{"compound": "chalcostibite CuSbS2", "space_group": "Pnma", "method": "r2SCAN", "remark": "of the electrons alone, at long wavelengths", "refractive index": 3.46, "birefringence": 0.172}
{"compound": "orthoferrite TmFeO3", "method": "PBE+D3", "remark": "of the electrons alone, at long wavelengths", "refractive index": 3.60, "birefringence": 0.273}